{"formula": "GaN(0001) with H background coverage around the reaction site", "case": "reaction NH3(g) + CH3* → NH2* + CH4(g) (exchange with a surface group; the molecule's H atom bonds to the surface group's C atom, and the rest of the molecule stays on the surface) at a surface Ga atom, 3/4 ML H, with an H-terminated Ga neighbour, 1.05 nm² supercell", "xc": "transition-state theory on ωB97M-V//r2SCAN+rVV10", "remark": "not checked against measurements", "log10 of the rate of crossing the barrier in s⁻¹ (from the gas at 1 Torr, per free site, 700 °C)": 3.3, "log10 of the rate of crossing the barrier in s⁻¹ (from the gas at 1 Torr, per free site, 900 °C)": 3.1, "log10 of the rate of crossing the barrier in s⁻¹ (from the gas at 1 Torr, per free site, 1100 °C)": 3.0, "log10 of the rate constant of crossing the barrier in s⁻¹ (from the adsorbed state, 700 °C)": 5.0, "log10 of the rate constant of crossing the barrier in s⁻¹ (from the adsorbed state, 900 °C)": 6.4, "log10 of the rate constant of crossing the barrier in s⁻¹ (from the adsorbed state, 1100 °C)": 7.4}
{"formula": "fluorine-terminated m-ZrO2(-111) with a F surface density of 18.0 nm⁻²", "case": "reaction Zr* + pyridine(g) → Zr(py)* (py = pyridine) at a top Zr atom (originally bonded to already come out onto the surface, 6.4 Å from its site, and has 6 F), rebuilt surface, 1.33 nm² simulation cell", "xc": "rev-vdW-DF2//r2SCAN+rVV10", "remark": "not checked against measurements; includes a rearrangement of the surface; the surface has many rebuilt forms, and lower ones may exist; the surface is metastable, as it has a lower form", "reaction energy of the ligand's uptake [eV]": -1.50}
{"formula": "beta-trisilicon tetranitride", "case": "Sr replacing Si (SrSi)", "xc": "HSE06", "remark": "a charge may not be stable", "emission width at 300 K (electron capture at charge -1) [eV]": 0.74}
{"formula": "perovskite SrTiO3:Ba (4 Ba_Sr per 8 f.u.)", "case": "one quasi-random cell, (110) film at +2% biaxial strain, space group Cc, pseudocubic axes a ≤ b, single domain at 0 K and fixed strain", "xc": "LDA", "remark": "the same calculation in r2SCAN+rVV10 missed its lab check; for one orientation of the dopants; the cell is polar, so this may be a frozen ferroelectric's response; omits the quantum motion that keeps real SrTiO3 non-polar", "mean static permittivity": 118, "static permittivity normal to the film": 133, "static permittivity along a": 148, "static permittivity along b": 148, "static permittivity along c": 56.8}
{"formula": "cubic nickel monoaluminide (NiAl)", "sg": "Pm-3m, cubic", "case": "freestanding 0.61-nm-thick (110)-oriented thin film, 3-atomic-layer slab, ordered N adsorption on the top side at a coverage of 8.6 × 10¹⁴ atoms/cm²", "xc": "r2SCAN", "remark": "the adsorbed layer is unstable against desorbing as molecules", "density of states at the Fermi level (per atom of the conductor) [states/(eV atom)]": 0.536}
{"formula": "gaseous PtO", "case": "name: platinum monoxide", "xc": "CCSD(T)//ωB97X-D3(BJ)", "adiabatic ionization energy [eV]": 9.93}
{"formula": "SiH3F on the Si-terminated (021) facet of TiSi2 in the C49 structure (axis convention a < c < b)", "xc": "r2SCAN+rVV10//rev-vdW-DF2", "remark": "the same calculation in rev-vdW-DF2 missed its lab check on binding energies", "harmonic free energy of adsorption at 10 Pa (200 °C) [eV]": 0.76, "harmonic free energy of adsorption at 10 Pa (300 °C) [eV]": 0.99, "harmonic free energy of adsorption at 10 Pa (400 °C) [eV]": 1.21}
{"formula": "gaseous Mn(O2CH)2⁻", "case": "septet, anion of: bis(formato)manganese", "xc": "r2SCAN-D4//ωB97X-D3(BJ)", "remark": "a ground state's spin is unsure", "electronic energy of the quintet relative to the septet [eV]": 0.19}
{"formula": "low-density amorphous InGaZnO4 (5.24 g/cm³)", "case": "Zn atom (neighbours O at 1.90, 1.99 and 2.12 Å; nearest metal In at 2.96 Å; 2.27 Å from the defect) at an O vacancy (charge +1; the missing O was bonded to 1 In and 3 Zn; nearest metals In at 1.9 Å, Zn at 2.3 Å, Zn at 2.3 Å, Zn at 2.5 Å and Ga at 3.8 Å)", "xc": "r2SCAN", "remark": "not checked against measurements; a learned potential made the glass; the isotropic part lacks core polarization; this form is never the stable one in HSE06", "isotropic ⁶⁷Zn hyperfine coupling [MHz]": 99.0, "principal ⁶⁷Zn hyperfine value (smallest in size) [MHz]": 93.0, "principal ⁶⁷Zn hyperfine value (middle in size) [MHz]": 95.0, "principal ⁶⁷Zn hyperfine value (largest in size) [MHz]": 107}
{"formula": "the gas-phase reaction TiMe3 → TiMe2 + Me", "xc": "ωB97M(2)//PBE0-D3(BJ)", "bond dissociation enthalpy at 298 K [kJ/mol]": 271.3}
{"formula": "a-SiO2 with an OH site density of 4.1 sites/nm²", "case": "reaction Mo(PhEt)2 → Mo(PhEt)* + PhEt (Mo(PhEt)2 = bis(ethylbenzene)molybdenum), surface cell area 1.45 nm²", "xc": "HSE06-D3(BJ)//r2SCAN+rVV10", "remark": "r2SCAN+rVV10 missed its lab check on barriers; a lower path may exist; from a constrained structure, not a true saddle; one patch of a glass that a learned potential made; the slab has a lower form", "activation barrier (from the adsorbed state) [eV]": 2.49, "transition-state energy (relative to the separated reactants) [eV]": 1.17}
{"formula": "gaseous AsH3", "case": "name: arsine", "xc": "r2SCAN-D4//ωB97X-D3(BJ)", "adiabatic ionization energy [eV]": 9.72}
{"formula": "Σ51 (772)[1-10] symmetric tilt grain boundary in bcc W", "xc": "r2SCAN", "shortest W-W distance [Å]": 2.48}
{"formula": "a-In–Ga–Zn–O with cation ratio In:Ga:Zn = 4:1:1", "case": "O atom (bonded to 3 In and 1 Ga; 3.65 Å from the defect) at an O vacancy holding one H (charge -1; as H on metal; the missing O was bonded to 4 In; nearest metals Ga at 1.7 Å, In at 1.7 Å, In at 1.8 Å, In at 3.2 Å and Zn at 3.6 Å)", "xc": "r2SCAN", "remark": "not checked against measurements; a learned potential made the glass; it may ionize in a larger cell; metals trap two of the electrons, and in HSE06 such forms are almost never as stable as charge +1; without the cell's charged background, about 0.2 eV higher per unit of positive charge; with the core hole its sign may differ", "initial-state O 1s binding-energy shift (relative to its element's mean in the defect-free film) [eV]": -0.19, "initial-state O 1s binding-energy shift (relative to the same atom without the defect) [eV]": -0.19}
{"formula": "NH2 adsorbed on Ir(111) precovered with 1.9 acac per nm²", "case": "1.61 nm² cell, acac: acetylacetonate", "xc": "optB88-vdW//rev-vdW-DF2", "remark": "the same calculation in rev-vdW-DF2 missed its lab check on clean surfaces", "formation energy (against NH3(g) and H2(g)) [eV]": -0.35}
{"formula": "gaseous BH(OH)2⁺", "case": "doublet, cation of: dihydroxyborane", "xc": "ωB97X-D3(BJ)", "B-H distance (center to ligand) [Å]": 1.371, "B-O distance (center to ligand) [Å]": 1.302, "smallest H-B-O angle [degrees]": 109, "largest H-B-O angle [degrees]": 110, "O-B-O angle [degrees]": 141}
{"formula": "interstitial O in amorphous In-Ga oxide (In:Ga = 3:1)", "case": "charge -2, as an oxide ion, with O bonded to In at 2.09 Å, In at 2.13 Å, In at 2.23 Å, In at 2.32 Å", "xc": "r2SCAN", "remark": "a learned potential made the glass", "highest harmonic wavenumber of the defect's atoms, with the host held [cm-1]": 550, "Bader charge of that O [e]": -1.30}
{"formula": "Sn-doped polar orthorhombic ZrO2 (Pca2₁) with Sn on 25% of cation sites", "case": "zero pressure, single Zr24Sn8O64 SQS realization, lowest switching path found with all atoms free to move independently, 32 f.u.", "xc": "r2SCAN+rVV10", "volume per cation site (at the transition state) [Å³]": 35.68, "calculated band gap (at the transition state) [eV]": 4.33}
{"formula": "ordinary bond between two Si atoms near the boundary between SiO2 and Si0.75Ge0.25(001) epitaxially strained to Si", "case": "1.6 Å into the Si0.75Ge0.25 from interface 1, total charge 0, reaction: among the atoms of Si-Si + H2O, a step that breaks Si-Si and O-H and forms Si-O, Si-H and Si-O", "xc": "HISS", "remark": "one path at one site in one model; not checked against measurements", "reaction energy (final less initial state) [eV]": 0.32}
{"formula": "the reactant complex of the gas-phase ligand exchange Ni(CH2CHCH2)Cp + Al(CH3)2Cl → NiCpCl + Al(CH2CHCH2)(CH3)2", "case": "singlet", "xc": "ωB97X-D3(BJ)", "remark": "spin-contaminated", "Al-C distance (bond that the reaction forms) [Å]": 3.39, "Al-C Mayer bond order (bond that the reaction forms)": 0.00}
{"formula": "adsorbate-free Si(001)-(2×1) with one C atom immediately below the reaction site", "case": "reaction SiH3CH3(g) → SiH2CH3* + H* (dissociative adsorption) at the two atoms of one dimer (bare Si and bare Si), 2.36 nm² supercell", "xc": "r2SCAN+rVV10", "remark": "not checked against measurements", "adsorption energy before reaction (negative if bound) [eV]": -0.57, "reaction energy (from the separated reactants to the product) [eV]": -2.45}
{"formula": "gaseous TaCl4(thf)", "case": "name: tetrachloro(tetrahydrofuran)tantalum", "xc": "ωB97M-V//ωB97X-D3(BJ)", "remark": "not checked against measurements", "adiabatic electron affinity [eV]": 1.47}
{"formula": "gas-phase ion-pair formation e⁻ + Sb(OEt)3 → Sb(OEt)2⁻ + OEt⁺ (rearranged) + e⁻", "xc": "r2SCAN-D4//ωB97X-D3(BJ)", "remark": "not checked against measurements", "thermochemical threshold energy at 0 K [eV]": 8.33}
{"formula": "rhombohedral calcium disilicide (CaSi2)", "sg": "R-3m, rhombohedral", "case": "C replacing Si (CSi), Si (6c), 1NN: Si, 2.43 Å", "xc": "r2SCAN", "relaxation volume (192-site supercell) [Å³]": -19.4, "distance from the defect atom to the nearest Si atom [Å]": 2.00, "displacement of the C defect atom from the center of its site [Å]": 0.31, "Bader charge of the C defect atom [e]": -2.40}